Simulation summary

Zr4Zn2S [Fd-3m]
functional: r²SCAN
compression modulus: 112 GPa

Pb2ZnMnO6 [R3]
functional: HSE06
atomic volume: 12.6 Å³ per atom

Sc2Mg2Pd(105) surface [I4/mmm]
functional: r²SCAN
remark: perhaps lowered by a distortion
surface energy σ: 1.05 J m-2

V12Al3C8 [P63/mcm]
functional: PBEsol
net magnetic moment μ: 0.00 μ_B/atom

MnP-type vanadium monoarsenide, NM calculation
functional: r²SCAN
calculated density: 6.90 g/cc
atomisation energy per atom: 4.34 eV per atom
DOS at the Fermi level: 0.407 per eV per atom
lab value: VAs (Pnma): density = 6.28 g/cm³

Sr5Fe5O14 [Pmmm]
functional: r²SCAN
compression modulus: 150 GPa

Nb3Te2(001) surface [I4/mmm], slab: large
functional: the study of adsorption in BEEF-vdW (on RPBE's structures)
standard deviation of the hydrogen adsorption energy over the BEEF-vdW ensemble: 0.13 eV

Sm2O3 (samarium sesquioxide) [Immm]
functional: HSE06
remark: 4f levels left out
calculated energy gap: 4.67 eV
lab value: Sm2O3 (phase not stated): band gap = 5.0 eV

Dy4GeTe3 [Cmmm]
functional: r2SCAN+rVV10
compression modulus: 70 GPa

Be3N2 (triberyllium dinitride) [Ia-3]
functional: r2SCAN+rVV10
net magnetic moment μ: 0.00 μ_B/atom

Pb2Lu2O7 [Fd-3m]
functional: HSE06
formation energy from the elements: -2.06 eV per atom

FeCo3Al2(103) surface [P4/mmm]
functional: r²SCAN
work function: 4.89 eV